Calculated properties

Crystal & Case & Theory & Remark & Nuclear quadrupole coupling constant (NQCC) of gallium-69 [MHz] \\
\hline
gallium mononitride & interstitial iron atom (Fe_i), charge +2, spin 2, about Cs symmetry, nucleus: Ga with 4 N at 1.89 to 2.06 Å and 1 Fe at 2.52 Å, 2.52 Å from the atom with the most spin, mean of 2 alike & DD-PBE0 on HSE06 geometries & the sign means little, as η is near 1 & 34.2 \\